Simulation summary

Calculations on the reaction of VCl$_{4}$ with CH$_{3}$OH to form V(CH$_{3}$O)Cl$_{3}$ and HCl in the gas phase with CCSD(T)//ωB97X-D3(BJ) (remark: the same calculation in ωB97M-V missed its lab check on transition metals' reaction enthalpies) yield a reaction enthalpy at 298 K of -24.5 kJ/mol.
Calculations on a surface Ru atom (bonded to 9 Ru, and to C and O of the adsorbate; 1.2 Å below the adsorbate-free surface's top heavy atom; one of 3 alike) beside intact adsorbed Co(CO)3(NO) on Ru(0001), with a quarter layer of O in hcp hollows (2×2) (coverage 0.99 per nm²) with r²SCAN on r²SCAN+rVV10 geometries yield a Bader charge of Ru (ground state) of 0.19 e and a Bader charge of Ru (with the core hole, counting its charge) of -0.13 e.
Calculations on the band of the symmetric Mo-F stretch of F bonded to three Mo (2 modes per cell) at the reacting site before the step WF4* → WF3* + F* (earlier: WF6 dissociates at its bond to F, then the fragment gives F to the face) on pristine Mo(110) (1.1 nm² cell) with r²SCAN+rVV10 yield a mean length of the stretching bonds of 2.177 Å and a Cartesian force constant between the bond's two atoms (along the bond) of 5.9 eV/Å².
Calculations on N on Si's site near the interface of SiO2 on the polar faces of 4H-SiC (0.6 Å into the 4H-SiC from interface 2, the C face, (000-1), of 4H-SiC against SiO2, at a site bonded to 4 C) with HSE06 (remark: one site in one model; includes a wider rearrangement of the stack; this method missed its lab check) yield a transition level above valence band of 4H-SiC (+1/0) of 1.86 eV, a transition level below conduction band of 4H-SiC (+1/0) of 1.27 eV, a transition level above valence band of amorphous SiO2 (+1/0) of 4.21 eV, a transition level below conduction band of amorphous SiO2 (+1/0) of 3.26 eV, a transition level above valence band of 4H-SiC (0/-1) of 2.55 eV and a transition level below conduction band of 4H-SiC (0/-1) of 0.58 eV.
Calculations on gaseous TMDSO (name: 1,1,3,3-tetramethyldisiloxane) with G0W0@ωB97X-D3(BJ)//ωB97X-D3(BJ) (remark: not checked against measurements) yield a binding energy of occupied level 13 (counted from the highest, with levels of like energy grouped) of 22.2 eV, a binding energy of occupied level 14 (counted from the highest, with levels of like energy grouped) of 22.9 eV and a binding energy of occupied level 15 (counted from the highest, with levels of like energy grouped) of 30.3 eV.
Calculations on Os replacing In in bixbyite In$_{2}$O$_{3}$ (charge +1, spin 1, on the In site with 6 O at a mean 2.18 Å, about Ci symmetry, nucleus: Os with 6 O at 1.99 to 2.05 Å, part of the defect and with the most spin) with PBEsol on HSE06 geometries (remark: transition-metal guests' couplings missed their lab check; much of the isotropic part may be the PAW potential's error; the PAW potential made test molecules' isotropic parts too large; the orbital term is left out, and may be large; the isotropic part lacks core polarization) yield an isotropic ¹⁸⁹Os hyperfine coupling a of -235 MHz.
Calculations on a gallium vacancy near the interface of HfO$_{2}$ with the (0001) surface of GaN (0.9 Å into the GaN from interface 1, the Ga face, (0001), of GaN against HfO2, at a site bonded to 3 N + 1 O) with r2SCAN (remark: one site in one model; a metastable level in HSE06; the same calculation in HSE06 missed its lab check) yield a transition level above valence band of GaN (-1/-2) of 1.15 eV.
Calculations on B1-phase ZnO with Ga occupying 12.5% of the cation sites and 6.25% of the cation sites vacant for charge compensation (stress-free, one quasi-random Zn39Ga6O48 cell) with r2SCAN yield a lattice constant a of 4.252 Å.
Calculations on a regular Al-O bond in the near-interface region of Al$_{2}$SiO$_{5}$ on the (0001) surface of GaN (1.1 Å into the amorphous Al2SiO5 from interface 2, the N face, (000-1), of GaN against Al2SiO5, total charge 0, reaction: Al-O + H2 → Al-H + H-O) with HSE06 (remark: one path at one site in one model; the bonds that change differ from those named; not checked against measurements) yield an energy of the initial state relative to the neutral site alone and H2 in the gas of 1.50 eV and an energy of the transition state relative to the neutral site alone and H2 in the gas of 2.75 eV.
With r2SCAN, we obtain for N on P's site next to O on P's site in zinc-blende InP (F-43m) (charge +1, Cs symmetry, local vibrational mode: the 2nd highest of 6) (remark: the structure may be metastable in r2SCAN) a share of the mode's kinetic energy (on the defect's N) of 0.94 and an angle of the motion from a ⟨110⟩ direction (for the defect's N) of 0 degrees.
Calculations on the oxidation of the Ge–H bond in the SiGe cluster model Ge(SiH$_{3}$)(OH)$_{2}$–H by H$_{2}$O$_{2}$ in aqueous solution (3 further explicit waters, etchant at 1 mol/L, multistep oxidation) with LC-ωPBE-D3(BJ)/SMD//B3LYP-D4 (remark: this method missed its lab check; the change with temperature is unreliable; ωB97M-V's barriers for Ge and SiGe are far above those from measured etch rates) yield a log10 of the Eyring rate per bond in s⁻¹ (80 °C, 1 mol/L of etchant) of -13.9.
Calculations on N replacing S in 2H-WS$_{2}$ (P6$_{3}$/mmc, No. 194) (net spin 1 μB at charge 0 and 0 μB at charge -1) with DD-r²SCAN (remark: depends on the cell's size) yield a mass-weighted displacement ΔQ between the charge states (0/-1) of 0.52 amu^½ Å and a largest displacement of an atom between the charge states (0/-1) of 0.03 Å.
With HSE06, we obtain for Ir on Al's site in alpha-Al2O3 (R-3c) (charge -1, spin 1/2, about C1 symmetry, nucleus: Ir with 6 O at 2.04 to 2.27 Å, part of the defect and with the most spin) (remark: transition-metal guests' couplings missed their lab check; much of the isotropic part may be the PAW potential's error; the PAW potential made test molecules' isotropic parts too large; the orbital term is left out, and may be large; the isotropic part lacks core polarization; in a test radical the isotropic part was over 25% off the all-electron value) an isotropic ¹⁹³Ir hyperfine coupling a of -12.3 MHz.
Calculations on Ni replacing Hf in hafnon (HfSiO$_{4}$) (net spin 3 μB at charge +1 and 2 μB at charge 0) with HSE06 + one-dimensional multiphonon theory (remark: such values missed their lab check badly, and real capture can be far faster) yield a direct multiphonon capture cross-section at 300 K (hole capture at charge 0) of 4.2e-16 cm², a direct multiphonon capture cross-section at 150 K (hole capture at charge 0) of 6.2e-16 cm², a direct multiphonon capture cross-section at 450 K (hole capture at charge 0) of 3.1e-16 cm², a direct multiphonon capture coefficient at 300 K (hole capture at charge 0) of 2.6e-09 cm³/s and an activation energy of the capture cross-section near 300 K (hole capture at charge 0) of -0.02 eV.
With r²SCAN with half a core hole, we obtain for an O atom (of a hydroxyl; neighbours Zn at 2.09 Å (which has 4 O), In at 2.19 Å (6 O), In at 2.34 Å (6 O); H at 0.986 Å; 0.99 Å from the defect) at interstitial H (charge +1; as a hydroxyl; nearest metals Zn at 2.4 Å, Zn at 2.4 Å, Zn at 2.6 Å, In at 2.6 Å and In at 2.9 Å) in amorphous indium zinc oxide with an atomic In:Zn ratio of 1:3 (1 eV broadening, energy scale calibrated to ZnO's measured peak) (remark: such values missed their lab check; a learned potential made the glass) an onset of the O K-edge absorption (where the cross-section reaches 0.25 Mb) of 533.58 eV, a centroid of the O K-edge absorption (over 528 to 548 eV) of 539.81 eV, a peak energy of the O K-edge absorption (1st of 3 peaks) of 536.0 eV, a peak energy of the O K-edge absorption (2nd of 3 peaks) of 539.4 eV and a peak energy of the O K-edge absorption (3rd of 3 peaks) of 543.2 eV.
Calculations on Ni at an interstitial site in m-HfO$_{2}$ (charge +2) with HSE06 (partly with r²SCAN force constants) + T-matrix (remark: not checked against measurements; the defect's scattering is probably a little low; a charged defect's resonance can depend on the cell's size; the host's anharmonic force constants fit less well than usual) yield a lowest resonant phonon-scattering frequency (sharp or broad, from the scattering phase shifts) of 4.7 THz.
With rev-vdW-DF2, we obtain for Al(CH$_{3}$)$_{3}$/Rh(211) precovered with hfac at a density of 1.7 nm⁻² (1.78 nm² cell, hfac: hexafluoroacetylacetonate) (remark: this method missed its lab check on clean surfaces; the layer rearranges into a higher form than its reference, and a lower one may exist; an adsorbed state may be short-lived; it may split as it lands; the layer has a lower arrangement that the search missed; the search may have missed a lower arrangement of the layer; the clean surface's cell may differ in width) a change in adsorption energy from the clean surface (positive if weaker) of 0.05 eV.
With RPBE, we obtain for O diffusion along the coincidence interface of Cu(111) with N-terminated wurtzite AlN(000-1) (matched at 13:9 surface cells, rotated by 13.9°, AlN strained by -2.2% and -2.2%) (remark: the same calculation in r2SCAN missed its lab check; an idealized interface; some host atoms leave their sites in the lowest form; the cell's two interfaces act on each other across the thin layer) a segregation energy from its most stable site in bulk Cu (negative if bound) of -0.95 eV.
Calculations on a Cl atom (bonded to Ta; Cl-Ta 2.25 Å) of intact adsorbed TaCl5 on p(2×2) asymmetric-dimer phase of clean Si$_{0.5}$Ge$_{0.5}$(100) (coverage 0.82 per nm²) with r²SCAN+rVV10 (remark: one random arrangement of the alloy; partly dissociated, with a bond stretched by over 18%) yield a height above the adsorbate-free surface's top heavy atom of 2.6 Å.
Calculations on F-43m BP with [S_P] = 1.3×10²¹ cm⁻³ (3.12% of P sites) (periodic array of neutral dopants, at the undoped r2SCAN lattice, no spin-orbit coupling) with HSE06 on r²SCAN geometries (remark: not checked against measurements) yield a shift of the valence band edge on doping (aligned at the host's cores) of -0.077 eV, a spectral weight kept by the valence band edge of 99 %, a share of the valence band edge on S of 1.1 %, a shift of the conduction band edge on doping (aligned at the host's cores) of -0.103 eV, a spectral weight kept by the conduction band edge of 98 % and a share of the conduction band edge on S of 3.9 %.
With LAK on r²SCAN geometries, we obtain for an In atom (bonded to 5 O; 3.21 Å from the defect) at interstitial H (charge -1; as H on metal; nearest metals Zn at 1.6 Å, Zn at 1.6 Å, Zn at 2.6 Å, Zn at 2.7 Å and Zn at 2.9 Å) in amorphous indium zinc oxide with an atomic In:Zn ratio of 1:5 (remark: such values missed their lab check, which had only other elements; a learned potential made the glass; the structure isn't a minimum in HSE06; usually not the lowest form at this charge; includes a lasting rearrangement of the glass) a quadrupole coupling C_Q of ¹¹⁵In of -206 MHz.
Calculations on a complex of B replacing Ga and S replacing N in Ga1 N1 (charge +1, atom: S with 1 B at 2.08 Å and 3 Ga at 2.27 to 2.28 Å, part of the defect) with PBEsol ΔSCF on r²SCAN geometries (remark: such values missed their lab check, which had only other elements) yield a core-level S 2p binding-energy shift (relative to S on N's site at charge +1) of -0.11 eV.
Calculations on CHF$_{3}$ adsorption on clean Ia-3 Y$_{2}$O$_{3}$(111) (coverage 0.52 per nm², intact) with r²SCAN+rVV10 (remark: not checked against measurements) yield an adsorption energy (negative if bound) of -0.77 eV.
With r²SCAN ΔSCF on r²SCAN+rVV10 geometries, we obtain for a Hf atom (in C4H12HfN2; bonded to 2 N, and to 4 O of the surface) of the adsorbed product of the step Hf(NMe2)3* → Hf(NMe2)2* + NMe2* (earlier: Hf(NMe2)4 dissociates at its bond to NMe2) on bare anatase TiO2(101) (coverage 0.86 per nm²) (remark: its lab check passed, but had no case like this; its calibration, in a metal, may not carry over; the product may have lower forms; less sure for a transition metal in a compound) a core-level Hf 4f7/2 binding energy (from the vacuum level of the adsorbate-free surface, calibrated to one measured line) of 21.60 eV.